[DFT-r2SCAN] Ca3Mg9Zn2 [Immm, #71]: Zn-site Vzz = -1.58 ×10²¹ V/m², asymmetry parameter of the electric field gradient at Zn = 0.79, Zn NQCC (absolute value) = 4.67 MHz, Zn NQR frequency ν_NQR (highest line) = 1.28 MHz
[r2SCAN+rVV10] Sb2SrZr [R-3m, #166]: Sr-site Vzz = -0.13 ×10²¹ V/m², asymmetry parameter of the electric field gradient at Sr = 0.00, Sr NQCC (absolute value) = 0.988 MHz, Sr NQR frequency ν_NQR (highest line) = 0.165 MHz, Zr-site Vzz = -2.69 ×10²¹ V/m², asymmetry parameter of the electric field gradient at Zr = 0.00
[DFT-r2SCAN] Er2O5S2Ti2 [I4/mmm, #139]: Ti-site Vzz = 2.89 ×10²¹ V/m², asymmetry parameter of the electric field gradient at Ti = 0.00, Ti NQCC (absolute value) = 17.3 MHz, Ti NQR frequency ν_NQR (highest line) = 3.70 MHz, S-site Vzz = 0.63 ×10²¹ V/m², asymmetry parameter of the electric field gradient at S = 0.00
[DFT-r2SCAN] MgAgSb [Pnma]: Sb-site Vzz = 14.8 ×10²¹ V/m², asymmetry parameter of the electric field gradient at Sb = 0.64, Sb NQCC (absolute value) = 195 MHz, Sb NQR frequency ν_NQR (highest line) = 54.8 MHz
[DFT-r2SCAN] Cr2K2S6Ti [C2/m, #12]: K-site Vzz = -3.07 ×10²¹ V/m², asymmetry parameter of the electric field gradient at K = 0.04, K NQCC (absolute value) = 4.48 MHz, K NQR frequency ν_NQR (highest line) = 2.24 MHz, Cr-site Vzz = -0.62 ×10²¹ V/m², asymmetry parameter of the electric field gradient at Cr = 0.62
[DFT-r2SCAN] AlGaLaY [Amm2, #38]: Ga-site Vzz = -2.54 ×10²¹ V/m², asymmetry parameter of the electric field gradient at Ga = 0.13, Ga NQCC (absolute value) = 10.5 MHz, Ga NQR frequency ν_NQR (highest line) = 5.26 MHz, Al-site Vzz = 0.73 ×10²¹ V/m², asymmetry parameter of the electric field gradient at Al = 0.20
[DFT-r2SCAN] GeRuV [P-3m1, #164]: Ru-site Vzz = 2.02 ×10²¹ V/m², asymmetry parameter of the electric field gradient at Ru = 0.00, Ru NQCC (absolute value) = 22.5 MHz, Ru NQR frequency ν_NQR (highest line) = 6.75 MHz, Ge-site Vzz = 0.69 ×10²¹ V/m², asymmetry parameter of the electric field gradient at Ge = 0.00
[r2SCAN+rVV10] K2MnTe2 [Ibam, #72]: K-site Vzz = -0.61 ×10²¹ V/m², asymmetry parameter of the electric field gradient at K = 0.09, K NQCC (absolute value) = 0.884 MHz, K NQR frequency ν_NQR (highest line) = 0.443 MHz, Mn-site Vzz = -0.78 ×10²¹ V/m², asymmetry parameter of the electric field gradient at Mn = 0.44
[DFT-r2SCAN] O8OsP2Tl [P-3, #147]: Tl-site Vzz = 7.56 ×10²¹ V/m², asymmetry parameter of the electric field gradient at Tl = 0.02, P-site Vzz = -5.69 ×10²¹ V/m², asymmetry parameter of the electric field gradient at P = 0.01
[r2SCAN+rVV10] C24H30B2N2O2 [P-1, #2]: B-site Vzz = -2.10 ×10²¹ V/m², asymmetry parameter of the electric field gradient at B = 0.83, B NQCC (absolute value) = 2.06 MHz, B NQR frequency ν_NQR (highest line) = 1.14 MHz, O-site Vzz = 14.9 ×10²¹ V/m², asymmetry parameter of the electric field gradient at O = 0.48
[r2SCAN+U] Ba4Bi3CuO12 [I4/mmm, #139]: Ba-site Vzz = -4.61 ×10²¹ V/m², asymmetry parameter of the electric field gradient at Ba = 0.08, Ba NQCC (absolute value) = 26.3 MHz, Ba NQR frequency ν_NQR (highest line) = 13.2 MHz, Cu-site Vzz = 17.8 ×10²¹ V/m², asymmetry parameter of the electric field gradient at Cu = 0.00
[r2SCAN+rVV10] RbAgCmTe3 [Cmcm, #63]: Rb-site Vzz = 0.73 ×10²¹ V/m², asymmetry parameter of the electric field gradient at Rb = 0.11, Rb NQCC (absolute value) = 2.35 MHz, Rb NQR frequency ν_NQR (highest line) = 1.18 MHz, Ag-site Vzz = -2.82 ×10²¹ V/m², asymmetry parameter of the electric field gradient at Ag = 0.47
[r2SCAN+rVV10] AtBi2Cs5 [I4/mcm, #140]: Bi-site Vzz = 103 ×10²¹ V/m², asymmetry parameter of the electric field gradient at Bi = 0.14, Bi NQCC (absolute value) = 1055 MHz, Bi NQR frequency ν_NQR (highest line) = 176 MHz, At-site Vzz = -4.73 ×10²¹ V/m², asymmetry parameter of the electric field gradient at At = 0.00
[DFT-r2SCAN] BaPd4Si4 [I4/m, #87]: Ba-site Vzz = 12.8 ×10²¹ V/m², asymmetry parameter of the electric field gradient at Ba = 0.00, Ba NQCC (absolute value) = 72.9 MHz, Ba NQR frequency ν_NQR (highest line) = 36.4 MHz, Pd-site Vzz = 7.48 ×10²¹ V/m², asymmetry parameter of the electric field gradient at Pd = 0.22
[DFT-r2SCAN] Al3La2Ru2 [C2/m, #12]: La-site Vzz = -11.5 ×10²¹ V/m², asymmetry parameter of the electric field gradient at La = 0.50, La NQCC (absolute value) = 57.4 MHz, La NQR frequency ν_NQR (highest line) = 12.0 MHz, Ru-site Vzz = -12.5 ×10²¹ V/m², asymmetry parameter of the electric field gradient at Ru = 0.98
[DFT-r2SCAN] Sr2PdZn5 [Cmcm]: Pd-site Vzz = 8.22 ×10²¹ V/m², asymmetry parameter of the electric field gradient at Pd = 0.24, Pd NQCC (absolute value) = 131 MHz, Pd NQR frequency ν_NQR (highest line) = 38.9 MHz
[DFT-r2SCAN] ordered LaCuSn0.5Ge0.5 [P-6m2, #187]: Ge-site Vzz = -4.20 ×10²¹ V/m², asymmetry parameter of the electric field gradient at Ge = 0.00, Ge NQCC (absolute value) = 19.9 MHz, Ge NQR frequency ν_NQR (highest line) = 3.32 MHz
[DFT-r2SCAN] O9Se3Zr [Cc, #9]: Zr-site Vzz = 4.02 ×10²¹ V/m², asymmetry parameter of the electric field gradient at Zr = 0.72, Zr NQCC (absolute value) = 17.1 MHz, Zr NQR frequency ν_NQR (highest line) = 4.74 MHz
[r2SCAN+rVV10] Cu2BeSiTe4 [I-42m]: Cu-site Vzz = -1.41 ×10²¹ V/m², asymmetry parameter of the electric field gradient at Cu = 0.00, Cu NQCC (absolute value) = 7.51 MHz, Cu NQR frequency ν_NQR (highest line) = 3.75 MHz, Be-site Vzz = 0.049 ×10²¹ V/m², asymmetry parameter of the electric field gradient at Be = 0.00
[DFT-r2SCAN] Li3CrH2O2 [Cmmm]: Cr-site Vzz = 3.38 ×10²¹ V/m², asymmetry parameter of the electric field gradient at Cr = 0.17, Cr NQCC (absolute value) = 12.3 MHz, Cr NQR frequency ν_NQR (highest line) = 6.16 MHz, O-site Vzz = -2.87 ×10²¹ V/m², asymmetry parameter of the electric field gradient at O = 0.34
[r2SCAN+rVV10] I8In2NaTl [I-4m2, #119]: Na-site Vzz = -0.129 ×10²¹ V/m², asymmetry parameter of the electric field gradient at Na = 0.00, Na NQCC (absolute value) = 0.324 MHz, Na NQR frequency ν_NQR (highest line) = 0.162 MHz, Tl-site Vzz = 0.66 ×10²¹ V/m², asymmetry parameter of the electric field gradient at Tl = 0.00
[r2SCAN+U] NpO8P2Rb3 [P-3m1, #164]: P-site Vzz = -2.88 ×10²¹ V/m², asymmetry parameter of the electric field gradient at P = 0.00
[DFT-r2SCAN] Ba2CaF8 [C2/m, #12]: Ba-site Vzz = -10.2 ×10²¹ V/m², asymmetry parameter of the electric field gradient at Ba = 1, Ba NQCC (absolute value) = 58.2 MHz, Ba NQR frequency ν_NQR (highest line) = 33.5 MHz, Ca-site Vzz = -3.57 ×10²¹ V/m², asymmetry parameter of the electric field gradient at Ca = 0.32
[DFT-r2SCAN] Pd3PtBi2 [Immm]: Bi-site Vzz = -14.9 ×10²¹ V/m², asymmetry parameter of the electric field gradient at Bi = 0.28, Bi NQCC (absolute value) = 152 MHz, Bi NQR frequency ν_NQR (highest line) = 25.2 MHz
[DFT-r2SCAN] CuGaRhZn [Pmmm, #47]: Zn-site Vzz = 3.61 ×10²¹ V/m², asymmetry parameter of the electric field gradient at Zn = 0.40, Zn NQCC (absolute value) = 10.6 MHz, Zn NQR frequency ν_NQR (highest line) = 3.10 MHz, Ga-site Vzz = 4.56 ×10²¹ V/m², asymmetry parameter of the electric field gradient at Ga = 0.39
[DFT-r2SCAN] BiMg14Zr [P-6m2, #187]: Zr-site Vzz = -0.65 ×10²¹ V/m², asymmetry parameter of the electric field gradient at Zr = 0.00, Zr NQCC (absolute value) = 2.78 MHz, Zr NQR frequency ν_NQR (highest line) = 0.835 MHz, Bi-site Vzz = -10.0 ×10²¹ V/m², asymmetry parameter of the electric field gradient at Bi = 0.00
[r2SCAN+rVV10] magnesium telluride [R-3m, #166]: Mg-site Vzz = 0.45 ×10²¹ V/m², asymmetry parameter of the electric field gradient at Mg = 0.00, Mg NQCC (absolute value) = 2.15 MHz, Mg NQR frequency ν_NQR (highest line) = 0.644 MHz, Te-site Vzz = -2.46 ×10²¹ V/m², asymmetry parameter of the electric field gradient at Te = 0.00
[DFT-r2SCAN] Zr2RuZn [P4/mmm]: Zr-site Vzz = -0.95 ×10²¹ V/m², asymmetry parameter of the electric field gradient at Zr = 0.00, Zr NQCC (absolute value) = 4.04 MHz, Zr NQR frequency ν_NQR (highest line) = 1.21 MHz, Ru-site Vzz = -1.57 ×10²¹ V/m², asymmetry parameter of the electric field gradient at Ru = 0.00
[DFT-r2SCAN] Fe2Ni5Ir [Pbam]: Fe-site Vzz = 2.16 ×10²¹ V/m², asymmetry parameter of the electric field gradient at Fe = 0.03
[DFT-r2SCAN] Ti3PdC [C2/m]: Pd-site Vzz = -4.89 ×10²¹ V/m², asymmetry parameter of the electric field gradient at Pd = 0.41, Pd NQCC (absolute value) = 78.1 MHz, Pd NQR frequency ν_NQR (highest line) = 22.7 MHz, C-site Vzz = -0.48 ×10²¹ V/m², asymmetry parameter of the electric field gradient at C = 0.86
[r2SCAN+U] Li4NiSi2O7 [P1]: Ni-site Vzz = -9.51 ×10²¹ V/m², asymmetry parameter of the electric field gradient at Ni = 0.30, Ni NQCC (absolute value) = 37.3 MHz, Ni NQR frequency ν_NQR (highest line) = 18.9 MHz
[DFT-r2SCAN] cubic CsMgPO4·6H2O: Cs-site Vzz = 0.00 ×10²¹ V/m², Mg-site Vzz = 0.00 ×10²¹ V/m², H-site Vzz = 2.94 ×10²¹ V/m², asymmetry parameter of the electric field gradient at H = 0.15, H NQCC (absolute value) = 0.203 MHz, H NQR frequency ν_NQR (highest line) = 0.160 MHz